We ran r2SCAN+rVV10 on the band of the C-C stretch of CH3 bonded to C (2 modes per cell) at the reacting site after the step ZnEt* → Zn* + Et* (earlier: ZnEt2 dissociates at its bond to Et) on pristine Ir(111) slab (lateral cell size 1.0 nm²) (remark: noisy force constants; the product may have lower forms) and found that its Cartesian IFC between the bonded atoms in the bond direction is 18.9 eV/Å². When the band of the Ga-O stretch of OH bonded to Ga (the higher in wavenumber of 2 such; one mode per cell) at the reacting site before the step O-H* + O-AlMe2* → (O)2AlMe* + CH4 (earlier: AlMe3 monomer binds at O-H and loses Me as CH4) on amorphous InGaZnO4 with 6.9 OH per nm² (1.2 nm² cell) is calculated with r2SCAN+rVV10 (remark: one small patch, and a learned potential made the glass; noisy force constants), the Cartesian IFC between the bonded atoms in the bond direction is 19.5 eV/Å² and the contrib. of named motion to band is 77 %.